First-principles data

r²SCAN+rVV10 run on Bi3SbS6 (P21/m, #11), (10-1)-oriented surface finished: surface energy γ = 0.34 J m⁻²
PBEsol run on Cu24Al7Sn (Fm-3m, #225), (331)-oriented surface finished: surface energy γ = 1.68 J m⁻²